Na6CSe [No. 187] by MACE-MPA-0 (machine-learned potential) => ΔE_f 0.10 eV atom⁻¹
SnZnSeTe [No. 6] by PET-MAD-S 1.6 (machine-learned potential) (remark: doubtful: it includes the strain energy of another functional's geometry) => ΔE_f -0.41 eV atom⁻¹
SrAl2HfO6 [No. 123] by MACE-MPA-0+D3(BJ) (machine-learned potential) => ΔE_f -3.17 eV atom⁻¹
Hf3V2CN4 [No. 160] by DFT (PBE) => ΔE_f -1.25 eV atom⁻¹
Hg4Zn4S5Se3 [No. 8], uniaxial strain ∥ [100]: +3% by DFT (PBEsol) => strain energy E_s 4.197 meV atom⁻¹, uniaxial stress σ (positive in tension) 1.992 GPa
KNO3 [No. 59], initial space group P21/c by HSE06@PBE => calculated E_g 5.18 eV
SrPtZnGa [No. 160] by DFT (PBE) => ΔE_f -0.63 eV atom⁻¹
PtPdSi2 [Pmn21], -1% uniaxial strain along [010] by DFT (PBE) => D(E) averaged from about 0.2 eV below to about 0.2 eV above E_F 0.244 states/eV per atom, strain energy E_s 0.963 meV atom⁻¹, uniaxial stress σ (positive in tension) -1.966 GPa